RuF on Ru(0001) with 23.6 preadsorbed B atoms per nm² (1.02 nm² cell) was studied in rev-vdW-DF2 (remark: the layer has a lower arrangement that the search missed; the search may have missed a lower arrangement of the layer), where its net charge of the adsorbed species by Bader analysis equals -0.57 e, its adsorption-induced work function change equals -0.14 eV and its highest adsorbate normal-mode frequency (harmonic approximation) equals 562 cm-1. gaseous RuF3Cl (name: chlorotrifluororuthenium) was studied in binary-encounter-Bethe (BEB) theory on Hartree-Fock orbitals with an ωB97M-V threshold (remark: not checked against measurements; its ionization threshold is unsure; Hartree-Fock's electronic state may differ from DFT's; a ground state's spin is unsure), where its electron-impact total ionization cross section (TICS) at 12 eV equals 0.00116 Å², its electron-impact total ionization cross section (TICS) at 15 eV equals 0.269 Å², its electron-impact total ionization cross section (TICS) at 20 eV equals 1.49 Å², its electron-impact total ionization cross section (TICS) at 30 eV equals 4.33 Å², its electron-impact total ionization cross section (TICS) at 50 eV equals 7.34 Å² and its electron-impact total ionization cross section (TICS) at 70 eV equals 8.48 Å². Within harmonic transition-state theory on rev-vdW-DF2, Al–Cl bond scission of AlCl* to Al* + Cl* over W(110) (remark: this method missed its lab check on barriers; DFT didn't follow the whole path) is found to have a log10(kf/s⁻¹) at 200 °C of 7.9, a log10(kf/s⁻¹) at 300 °C of 8.6, a log10(kf/s⁻¹) at 400 °C of 9.2, a log10 kb (s⁻¹ per site, unit coverages) at 300 °C of 8.1 and a log10 γ at 300 °C, γ = reaction probability per gas-surface collision of 0.0. The 19 O atoms (those within 4 Å of the defect) at an O vacancy holding two H (charge 0; as two H on metals; the missing O was bonded to 1 In, 1 Ga and 1 Zn; nearest metals Zn at 2.6 Å, In at 2.6 Å, Ga at 2.7 Å, Zn at 2.9 Å and Zn at 3.2 Å) in amorphous InGaZnO4 of low density (5.53 g/cm³) was studied in r2SCAN (remark: not checked against measurements; a learned potential made the glass), where its initial-state ⟨EB(defect) − EB(no defect)⟩ for the O 1s level of the same atoms equals -0.06 eV. Within r2SCAN+rVV10, the XeF2/C54-TiSi2(001) adsorption system with a bare substrate (coverage 0.64 per nm², reacted: split into Xe (on Ti) and 2 × F (on Ti), 2 Xe-F bonds opened) (remark: the thin slab distorts; the surface is metastable, as it has a lower form) is found to have a min. d(Xe–Ti), adsorbate Xe to surface Ti of 3.09 Å and a min. d(F–Ti), adsorbate F to surface Ti of 1.79 Å. an antiparallel bilayer of SnS2 in AbC CbA stacking (at +2% biaxial strain, sites lettered from the bottom, anions in capitals) was studied in optB86b-vdW (remark: not checked against measurements; sensitive to the choice of valence shells), where its relative energy ΔE (reference: AbC AcB stacking) equals 93.08 meV per unit cell and its distance from the top atomic plane of the lower layer to the bottom atomic plane of the upper layer equals 3.702 Å. The reaction O-[C2H5]* + MoO2Cl2 → O-MoOCl2(O[C2H5])* at a full inhibitor layer of iodoethane (bound by EtI + H* → C2H5* + HI; 4.5 per nm²), less one molecule per cell, on amorphous Al2O3 with 7.2 OH/nm² (1.11 nm² cell, gas at 10 Pa) was studied in transition-state theory on rev-vdW-DF2//r2SCAN+rVV10 (remark: not checked against measurements; one patch of a glass that a learned potential made; the slab has a lower form; with estimated vibrations), where its log10 of the surface reaction rate constant relative to the adsorbed state, k in s⁻¹, T = 400 °C equals -5.3. An isolated 0.48 nm thick (0001) slab of molybdenum monophosphide [P-6m2] (3 atomic layers, both faces P-terminated, 300 K, current along [11-20]) was studied in r2SCAN (remark: not checked against measurements; a lower magnetic state may have been missed), where its ballistic Landauer conductance per unit width at μ − EF = -0.2 eV equals 8.21 G₀/nm, its ballistic Landauer conductance per unit width at μ − EF = -0.1 eV equals 8.14 G₀/nm, its ballistic Landauer conductance per unit width at μ − EF = +0.1 eV equals 8.05 G₀/nm and its ballistic Landauer conductance per unit width at μ − EF = +0.2 eV equals 8.14 G₀/nm. the aqueous cleavage of the Si-Si bond of Si(SiH3)(CH3)(OH)-SiH3 (a cluster model of silicon with carbon) by OH⁻ (3 further explicit waters, etchant at 1 mol/L, an alternative to the lowest path found, direct path with no adduct) was studied in LC-ωPBE-D3(BJ)/SMD//B3LYP-D4 (remark: this method missed its lab check), where its largest free energy barrier at 25 °C measured from the reactants or any preceding minimum equals 69.4 kJ/mol. the gas-phase dissociative electron attachment e⁻ + MnOF → MnF + O⁻ was studied in r2SCAN-D4//ωB97X-D3(BJ) (remark: not checked against measurements), where its thermodynamic energy threshold E_thr at 0 K equals 2.79 eV. The reaction Si-O + NH3 → Si-NH2 + H-O of one molecule with one Si-O bond in a-Al2SiO5 (at one 1.6 Å bond picked for a low product, with the attacked Si bonded to 4 O, and the leaving O to 1 Si and 1 Al at an angle of 156° to the bond) was studied in rev-vdW-DF2 on r2SCAN+rVV10 geometries (remark: barely checked against measurements; a learned potential made the glass; other bonds change too; probably about 0.2 eV too low, to judge by coupled cluster on molecules; the search is unsure in glasses with a metal; the highest of 3 saddles; a higher saddle may lie on the way), where its transition state energy ETS (referenced to the free gas and pristine glass) equals 0.96 eV. the SiBrI adsorbate on the Si termination of TiSi(210) (axis convention b < c < a) was studied in rev-vdW-DF2 (remark: this method missed its lab check), where its formation energy with HBr(g), SiH4(g), HI(g) and H2(g) as reference species equals -3.02 eV.